First-principles data

WC predicts that the (001) surface of scheelite-type zirconium germanate (film 5.3 angstroms in thickness) has an electron affinity (EA) of 3.55 eV. r2SCAN meta-GGA predicts that monoclinic Pt₃TeS₃Se₂ (Cm) (remark: doubtful) has an average DOS within approximately ±0.4 eV of the Fermi level of 0.189 states/eV per atom. DFT (PBE) gives trigonal MnNbP₂ (P3̄m1) a lattice parameter a of 3.319 angstrom, a length of lattice vector c of 6.063 angstrom, a density of 6.022 g/cm3, a mean NN distance of 2.397 angstrom and a minimum interatomic distance of 2.347 angstrom. DFT (PBEsol) predicts that the (100) surface of tetragonal LiBeAs (P4/nmm) (film 7.5 angstroms in thickness) (remark: doubtful: it includes the strain energy of another functional's geometry) has a surface energy of 0.70 J m⁻². DFT (PBE) predicts that the (11-20) surface of GaAlNP (R3m) (3.5 Å film) has a mean NN distance of 1.904 angstrom, a distance between the top and bottom atomic planes of the slab of 2.521 angstrom and a minimum interatomic distance of 1.744 angstrom. DFT (PBE) predicts that monoclinic ordered Sn₀.₇₅Si₀.₂₅O₂ (P2/m) has a Debye temperature (elastic) of 577.0 K. r2SCAN meta-GGA gives lithium at the zinc position in orthorhombic Ag₆ZnSi (Pmm2) (substituted fraction x = 1/4) an average DOS within approximately ±0.4 eV of the Fermi level of 0.264 states/eV per atom. HSE06 hybrid DFT gives the (112̄0) surface of trigonal InGaAlAs₃ (P3m1) (film 6.3 angstroms in thickness) an electron affinity (EA) of 4.51 eV. PET-OMat-S+D3(BJ) (machine-learned potential) gives monoclinic ordered InAs₀.₂₅P₀.₂₅Sb₀.₅ (Pm) a bulk modulus B of 48 GPa. non-SCC DFTB (tight binding) gives the (11-20) surface of SiC (P63/mmc) (8.6 Å film) a surface energy of 1.52 J m⁻². In experiments on SiC (hexagonal, P63mc), the mean surface energy is 3 J/m². DFT (PBE) predicts that aluminum at the carbon position in rhombohedral SnCSi₆ (R3m) (substituted fraction x = 1/4) has a lattice parameter a of 7.638 angstrom, a length of lattice vector c of 9.447 angstrom, a ⟨dNN⟩ (dopant site, 4-fold coordination) of 2.539 angstrom and a per-atom volume change ΔV/V0 of 4.307 %. DFT (PBEsol) gives trigonal SrAl₂Si₂ (P3̄m1) a mean atomic volume of 22.2 Å³ per atom.